rev-vdW-DF2//r2SCAN+rVV10 predicts that the reaction O-H* + Cu(hfac)2 → O-Cu(hfac)* + Hhfac (first ligand exchange) on α-cristobalite SiO2(101) with 4.9 single silanols per nm² (1.63 nm² cell) (remark: r2SCAN+rVV10 missed its lab check on barriers; the saddle may be that of another motion) has an effective energy barrier including the desorption step (largest climb from any state to any later state) of 1.42 eV.